Simulation summary

* Sr2PtSbN (space group P4/mmm): r2SCAN+rVV10 elastic constant (C11) 98.1 GPa, elastic constant (C12) 32.5 GPa, elastic constant (C13) 32.4 GPa, elastic constant (C33) 331 GPa, elastic constant (C44) 25.2 GPa, elastic constant (C66) 33.6 GPa
* BiFe2ScO6 (space group R3): r2SCAN+U elastic constant (C11) 293 GPa, elastic constant (C12) 148 GPa, elastic constant (C13) 97.6 GPa, elastic constant (C33) 208 GPa, elastic constant (C44) 67.2 GPa, elastic constant (C14) 8.0 GPa